atomic molybdenum adsorbed on the Si-terminated (110) surface of Mo3Si with 5.9 preadsorbed oxygen atoms per nm², 1.35 nm² cell | rev-vdW-DF2 (remark: the layer rearranges into a higher form than its reference, and a lower one may exist) | shortest bond from adsorbate Mo to surface Mo: 2.40 Å | shortest bond from adsorbate Mo to surface Si: 2.48 Å
MoO2(acac)2 adsorbed on Mo(321) precovered with 5.4 CH3 per nm², 1.67 nm² cell, acac: acetylacetonate | rev-vdW-DF2 (remark: the layer rearranges into a higher form than its reference, and a lower one may exist; the search may have missed a lower arrangement of the layer) | shortest bond from adsorbate Mo to surface Mo: 2.63 Å | shortest bond from adsorbate O to surface Mo: 2.00 Å | shortest bond from adsorbate C to surface Mo: 2.27 Å | shortest bond from adsorbate H to surface Mo: 2.04 Å | longest C-C bond length within the adsorbate: 1.55 Å | longest Mo-O bond length within the adsorbate: 2.18 Å